formula  symmetry  system  functional  remark  surface energy [J/m2]
Al2Te3  Cc  (010) surface, 6.3 Å film  SevenNet-l3i5 (machine-learned potential)  -  0.21
Ti3Cu4Si2  P-62m  (10-10) surface, 5.2 Å slab  r2SCAN  -  2.41
Nb2VW  Fm-3m  (110) surface, 9.0 Å slab  PET-OMat-S (machine-learned potential)  -  2.28
SrGa2Al  Pnma  (001) surface, 17.2 Å slab  HSE06  doubtful: it includes the strain energy of another functional's geometry  0.85
FrK2NbO4  I-42m  (100) surface, 9.7 Å film  HISS  doubtful: it includes the strain energy of another functional's geometry  0.37
RhPt8Al2  C2/m  (001) surface, 5.9 Å slab  HSE06  doubtful: it includes the strain energy of another functional's geometry  1.81
Pt2CuGa  I4/mmm  (100) surface, 4.0 Å slab  HSE06  doubtful: it includes the strain energy of another functional's geometry  1.73
BaIrAlO6  P312  (11-20) surface, 7.6 Å slab  PBEsol  -  0.76
Cu3GeO4  Pmn21  (010) surface, 10.9 Å film  r2SCAN  -  0.42
HfIrGe  P6_3mc  (10-10) surface, 11.0 Å slab  PBEsol  doubtful: the cells may differ in a second way, such as a distortion that only some of them made, so their differences needn't come from the stated change  2.00
Ru3GaAl2  Cmmm  (010) surface, 12.6 Å film  r2SCAN  -  2.52
Ti2PtCuAl2  P-6m2  (11-20) surface, 8.7 Å slab  WC  doubtful: it includes the strain energy of another functional's geometry  1.93
BaCu2Si  P63/mmc  (10-10) surface, 7.2 Å film  HSE06  doubtful: it includes the strain energy of another functional's geometry  0.91
K2LiGaAs2  Cmce  (110) surface, 4.8 Å slab  PBEsol  -  0.45
SnGe3C2  P3m1  (11-20) surface, 5.4 Å film  PBEsol  -  0.77
Mg2Ir3Zn3  Amm2  (010) surface, 11.8 Å film  HSE06  doubtful: it includes the strain energy of another functional's geometry  1.53